crystal; space group; case; method; remark; mean distance to the nearest neighbour [Å]; distance between the film's outermost nuclei [Å]; shortest distance between two atoms [Å]
CuAlSTe(010) surface; Cc, #9; 4.0 Å thick film; hybrid DFT (HSE06); -; 2.364; 3.245; 2.225
MgCoAs(010) surface; Pnma, #62; 3.9 Å thick film; DFT (r2SCAN); -; 2.388; 2.196; 2.252
V2Pt3Zn; P4/mmm; (110) surface, 3.8 Å film; DFT (r2SCAN); -; 2.557; 2.135; 2.488
Ba2CdAsBi(110) surface; Cmc21, #36; 9.1 Å thick film; hybrid DFT (HSE06); -; 2.894; 8.847; 2.643
Zr2Ta2MoC5; Imm2; (010) surface, 9.0 Å film; DFT (r2SCAN); -; 2.162; 6.886; 1.979
SbTeSe(100) surface; C2/m, #12; 12.5 Å thick film; DFT (r2SCAN); -; 2.749; 10.05; 2.633
V4Ru3Co(110) surface; P4/mmm, #123; 8.4 Å thick film; DFT (r2SCAN); doubtful; 2.478; 6.538; 2.390
SrRh2; P63/mmc; (10-10) surface, 4.7 Å film; DFT (r2SCAN); -; 2.727; 3.707; 2.449
Cs2MgBr4(100) surface; I4/mmm, #139; 13.4 Å thick film; hybrid DFT (HSE06); -; 2.951; 11.20; 2.597
Sn2OFBr(110) surface; Cmme, #67; 7.7 Å thick film; hybrid DFT (HSE06); -; 2.280; 5.930; 2.045
copper metavanadate(110) surface; P-1, #2; 9.6 Å thick film; DFT (PBEsol); -; 1.712; 10.35; 1.586
HgSbAs(11-20) surface; P3m1, #156; 15.8 Å thick film; DFT (r2SCAN); -; 2.786; 14.44; 2.592